DFT results

a parallel bilayer of HfS2 on ZrS2 with its upper layer shifted 5/6 of the cell's long diagonal from AbC CaB stacking, sites lettered from the bottom, anions in capitals, strained to a common lattice, AbC AbC is at 1/3 by r²SCAN+rVV10 (remark: not checked against measurements) -> E − E(AbC AbC) 50.26 meV per unit cell, vdW gap d_vdW (atomic plane to atomic plane) 3.368 angstrom, dipole potential step (upper vacuum relative to lower vacuum) 23.2 mV
parallel bilayer of SnSe2 on ZrSe2 in AbC CaB stacking, site order bottom to top, uppercase = anion, coherently strained layers by r²SCAN+rVV10 (remark: not checked against measurements) -> E − E(AbC AbC) 83.27 meV per unit cell, vdW gap d_vdW (atomic plane to atomic plane) 3.756 angstrom, dipole potential step (upper vacuum relative to lower vacuum) 108.9 mV
parallel bilayer of PtSe2 on SnS2 midway between AbC AbC and AbC BcA stacking, site order bottom to top, uppercase = anion, coherently strained layers by HSE06-D3(BJ) on r²SCAN+rVV10 geometries (remark: not checked against measurements; sensitive to the layer spacing, which this method didn't relax) -> E − E(AbC AbC) 32.21 meV per unit cell